First-principles data

According to r²SCAN+U, FeIn₁₁Mo₁₂O₄₈ (Cmmm) has a mass per unit volume of 6.25 g/cm3 and an energy relative to the most stable decomposition products of 11 meV/atom. At the r2SCAN meta-GGA level, NiPd₂Te₂ (Ibam) shows a mass per unit volume of 9.37 g/cm3, an energy relative to the most stable decomposition products of 21 meV/atom, a cohesive energy Ec of 3.78 eV/atom and a DOS(EF) of 0.52 per eV per atom.